With r2SCAN+rVV10, we obtain for a loss peak (mostly the antisymmetric deformation of CH3 bonded to N; the lower in wavenumber of 2 such) in the infrared difference spectrum (after less before, reacting groups only, field normal to the surface, 20 cm-1 line width) of the step O-H* + O-Hf(C5H5)(NMe2)2* → (O)2Hf(C5H5)(NMe2)* + HNMe2 (earlier: HfCp(NMe2)3 binds at O-H and loses NMe2 as HNMe2) on amorphous SiO2 with 4.1 OH per nm² (1.5 nm² cell) (remark: not checked against measurements; one small patch, and a learned potential made the glass; the product may have lower forms) an IR intensity loss per cell (equivalent single line of the same peak height) of 5.1 km/mol.